Calculated properties

Q: What does r2SCAN+rVV10 give for the reaction Si-CH3 + HF → Si-F + CH4 of one molecule with one Si-CH3 bond in hydrogenated amorphous silicon carbonitride (SiCN:H) with 39% H (modelled as Si36N22C28H54) (at one 1.87 Å bond picked for a low transition state, with the attacked Si bonded to 2 N and 2 C, and the leaving C to 3 H and 1 Si at angles of 110°, 111° and 113° to the bond, in the product) (remark: the glass is a bond-switching model)?
A: The Bader charge of the attacked Si is 3.06 e and the Bader charge of the molecule's F is -0.87 e.

Q: What does r2SCAN+rVV10 give for the reaction Si-CH3 + H2 → Si-H + CH4 of one molecule with one Si-CH3 bond in carbon-doped oxide (SiCOH) with two CH3 for every three Si (amorphous Si₂₇C₁₈O₄₅H₅₄ model) (at one 1.84 Å bond picked for a low transition state, with the attacked Si bonded to 3 O and 1 C, and the leaving C to 3 H and 1 Si at angles of 110°, 111° and 112° to the bond, before the molecule comes) (remark: the glass is a bond-switching model)?
A: The Bader charge of the attacked Si is 3.15 e and the Bader charge of the leaving C is -0.80 e.

Task: estimate the r2SCAN+rVV10 result for the reaction Si-Si + NH3 → Si-NH2 + H-Si of one molecule with one Si-Si bond in hydrogenated amorphous silicon carbide (a-SiC:H, 42 at.% H, Si₄₀C₄₄H₆₀ cell) (at one 2.39 Å bond picked for a low product, with the attacked Si bonded to 1 H, 2 C and 1 Si, and the leaving Si to 2 C and 2 Si at angles of 95°, 115° and 130° to the bond, in the product) (remark: the glass is a bond-switching model).
Answer: Bader charge of the attacked Si 2.87 e, Bader charge of the leaving Si 2.17 e, Bader charge of the molecule's N -1.62 e and Bader charge of the transferred H -0.66 e

Task: estimate the r2SCAN+rVV10 result for the reaction Si-H + H2 → Si-H + H2 of one molecule with one Si-H bond in hydrogenated amorphous silicon nitride (a-SiN:H, 20 at.% H, Si₄₄N₆₂H₂₆ supercell) (at one 1.49 Å bond picked for a low transition state, with the attacked Si bonded to 1 H and 3 N, and the leaving H to 1 Si, with the molecule beside it, before it reacts) (remark: the glass is a bond-switching model).
Answer: Bader charge of the attacked Si 3.00 e, Bader charge of the leaving H -0.69 e, Bader charge of the molecule's attacking H -0.05 e and Bader charge of the transferred H 0.03 e

Task: estimate the r2SCAN+rVV10 result for the reaction Si-O + H2O → Si-OH + H-O of one molecule with one Si-O bond in amorphous SiO2 of low density (at one 1.61 Å bond picked as typical, with the attacked Si bonded to 4 O, and the leaving O to 2 Si at an angle of 146° to the bond, at the transition state) (remark: the glass is a bond-switching model).
Answer: Bader charge of the attacked Si 3.27 e, Bader charge of the leaving O -1.56 e, Bader charge of the molecule's O -1.38 e and Bader charge of the transferred H 0.68 e

Q: What does r2SCAN+rVV10 give for the reaction Si-O + H2O → Si-OH + H-O of one molecule with one Si-O bond in H-containing amorphous SiOCN (11 at.% H, simulated as Si₄₀O₄₀N₁₈C₁₀H₁₄) (at one 1.65 Å bond picked for a low transition state, with the attacked Si bonded to 2 O and 2 N, and the leaving O to 2 Si at an angle of 134° to the bond, before the molecule comes) (remark: the glass is a bond-switching model)?
A: The Bader charge of the attacked Si is 3.18 e and the Bader charge of the leaving O is -1.63 e.

Q: What does r2SCAN+rVV10 give for the reaction Si-F + H2 → Si-H + HF of one molecule with one Si-F bond in fluorinated silicate glass (SiOF) containing 7 at.% F (Si₃₆F₈O₆₈ cell) (at one 1.59 Å bond picked for a low transition state, with the attacked Si bonded to F at 1.59, O at 1.60, O at 1.60 and O at 1.62 Å, and the leaving F to 1 Si, before the molecule comes) (remark: the glass is a bond-switching model)?
A: The Bader charge of the attacked Si is 3.28 e and the Bader charge of the leaving F is -0.85 e.